Computed values

With PBEsol+D3(BJ), we obtain for MgGeN2 (P3m1) a polycrystalline shear modulus in the Voigt-Reuss-Hill approximation of 68.12 GPa, a Young's modulus (Voigt–Reuss–Hill average) of 175.5 GPa, a C11 of 245.7 GPa, a C12 of 98.78 GPa, a C13 of 67.55 GPa and a C33 of 282.2 GPa.

With PBE, we obtain for ordered Hf₀.₅Zr₀.₅O₂ (Pc, monoclinic) (+1.5% biaxial strain in the (010) plane) a maximum distance from Zr to its first-shell neighbors of 2.319 Å and a lattice strain Δd/d_0 of the (010) planes of -0.991 %.

Calculations on IrMnNbNi (Pmm2, orthorhombic) with MACE-MPA-0 (machine-learned potential) yield a heat of formation of -0.26 eV per atom.

Calculations on GeO₈SiSn₂ (Imm2, orthorhombic) with HSE06@PBE yield a calculated band-gap energy of 3.15 eV.